First-principles data

Y-doped wurtzite Al₀.₆₇Sc₀.₃₃N with Y on 8.33% of cation sites ((0001) film, in-plane biaxial strain +1%, a single quasi-random Al₂₈Sc₁₆Y₄N₄₈ configuration) was studied in PBEsol (remark: not checked against measurements), where its lattice constant a equals 3.367 Å and its lattice constant c equals 4.910 Å. Heusler Ni₂ZnGe was studied in r²SCAN, where its lattice constant a equals 5.7356 Å.